titanium(III) nitride (TiN) [Fm-3m], Ga_Ti defect, chemical potentials bounded by the elemental phases or spontaneous vacancy formation, competing compounds not considered by optB86b-vdW on r2SCAN geometries (remark: not checked against measurements) -> Ga impurity formation energy in the Ti-rich limit, referenced to bulk Ga 3.50 eV, Ga impurity formation energy in the N-rich limit, referenced to bulk Ga 0.98 eV
iridium monosilicide (IrSi) [Pnma], Au_Ir defect by PBEsol on r2SCAN geometries (remark: not checked against measurements) -> defect formation energy of dissolved Au, chemical potentials fixed by bulk Au and bulk Ir 0.99 eV
W-atom interstitial in amorphous SiCN:H film material with hydrogen concentration of 21 at.%, in charge state +1, E_F = (E_VBM + E_CBM)/2, averaged over the most favourable site per cell by r2SCAN (remark: not checked against measurements; the glass is a bond-switching model; the guest binds to a flaw of the glass in some cells; the glass settled further in some cells) -> dissolution energy relative to bulk W 1.86 eV, solution energy referenced to the isolated W atom -6.06 eV
an extra Sn atom in amorphous Ta3N5, charge +3, Fermi level at mid-gap, mean over cells' lowest sites by DD-PBE0 on r2SCAN geometries (remark: not checked against measurements; a learned potential made the glass; charge or spin leaves the guest in some cells; an electronic state is unsure) -> solution energy referenced to the isolated Sn atom -3.86 eV
Ti2CN [I41/amd], Sc_Ti defect, alloy with an ordered atomic arrangement by optB86b-vdW on r2SCAN geometries (remark: not checked against measurements) -> defect formation energy of dissolved Sc, chemical potentials fixed by bulk Sc and bulk Ti 0.28 eV
columbium carbide (NbC) [Fm-3m], Os_Nb defect by r2SCAN (remark: not checked against measurements) -> defect formation energy of dissolved Os, chemical potentials fixed by bulk Os and bulk Nb 3.81 eV
V2AlC [P63/mmc], O trapped at a vacancy of C, O next to 6 V, including the vacancy's formation, O taken from H2O with release of H2, removed C referred to the pure element by r2SCAN (remark: not checked against measurements) -> solution energy E_sol excluding zero-point energy 0.53 eV, dissolution energy including zero-point vibrational energy 0.32 eV
titanium trialuminide (TiAl3) [I4/mmm], V_Ti–S complex, S with 3 Ti and 9 Al neighbors, one Al leaving its site to form the antisite Al_Ti, incl. vacancy formation, μ_S from S2(g), μ_Ti from pure Ti by PBEsol on rescaled r2SCAN geometries (remark: not checked against measurements) -> solution energy E_sol excluding zero-point energy 0.83 eV, solution energy with zero-point vibrational energy (ZPVE) evaluated at the r2SCAN level 0.85 eV